When Pb3Zn3V2TeO14 [No. 150] is calculated with r2SCAN with spin–orbit coupling, the spin splitting ΔEVB is 16 meV, the k-linear spin-splitting coefficient of the valence band is 0.16 eV Å, the conduction-electron spin splitting is 2 meV and the spin-splitting parameter α of the conduction band is 0.11 eV Å.